Formula & Space group & System & Method & Remark & Result & measured \\
\hline
(010)-oriented CNTi3W surface & #44 & 6.4 Å thick film & GGA-PBE & - & work function 3.60 eV & - \\
BaSi (barium monosilicide) & #63 & (001) slab, 10.2 Å thick film & GGA-PBE & - & density of states within about 0.2 eV of the Fermi level 0.745 states/eV per atom & - \\
A-type Lu2O3 & P-3m1 & (0001) surface, 5.7 Å film & GGA-PBEsol & - & electron affinity 3.16 eV & Lu2O3 (Ia-3): electron affinity = 2 eV \\
CsCl-type HgLa & - & - & DFT-LDA & doubtful: it includes the strain energy of another functional's geometry & formation energy -0.56 eV/atom & - \\
WMo2ReS8 & Pm & - & PBE+D3(BJ) & - & mean spacing of the layers 6.008 Å & - \\
FeMnNi2 & #123 & - & DFT-LDA & doubtful: it relaxed to a cell whose proportions differ from the given one's by over 8% & density of states within about 0.4 eV of the Fermi level 1.155 states/eV per atom; spin polarisation near the Fermi level 19.68 %; largest spin moment on one atom 2.658 μB & - \\
CuPt-ordered GaAs0.5Sb0.5 & - & neutral arsenic-site vacancy (V_{As}), 28-atom host supercell & GGA-PBE & - & density of states within about 0.4 eV of the Fermi level 0.254 states/eV per atom & - \\
As5In6P & #156 & - & r²SCAN+D4 & - & computed widest gap near the Fermi level 0.239 eV; computed gap between filled and empty levels 0.239 eV & - \\
MoNbP3Ta & #38 & - & r²SCAN & - & lattice constant a 6.530 Å; lattice constant b 3.293 Å; lattice constant c 17.17 Å; density 8.325 g/cm³; mean distance to the nearest neighbour 2.492 Å; mean distance from Mo to its 6 nearest neighbours 2.477 Å & - \\
ordered CuCl0.75Br0.25 & #156 & - & GGA-PBEsol & - & lattice constant a 3.769 Å; lattice constant c 12.52 Å & - \\
Ba4O12PbZr3 & #229 & - & SevenNet-0 (machine-learned potential) & - & bulk modulus 136 GPa & - \\
Ga2InP3 & #156 & titanium on the gallium site (Ti_{Ga}) (site 1 of 2), 1-in-8 replacement & GGA-PBEsol & - & substitution energy 0.46 eV & - \\
AuCu5Sn6 & #164 & - & PBE+D3(BJ) & - & formation energy -0.08 eV/atom & - \\
Pt (platinum) & - & substitutional copper (Cu_{Pt}), 1-in-27 replacement & r²SCAN & - & substitution energy -0.56 eV & - \\
Sn5GeC6 & P31m & - & GGA-PBEsol & - & formation energy 0.70 eV/atom & - \\
STeW & - & two-dimensional crystal & Stillinger-Weber (force field) & - & mean in-plane Young's modulus of the sheet 93.42 N/m & - \\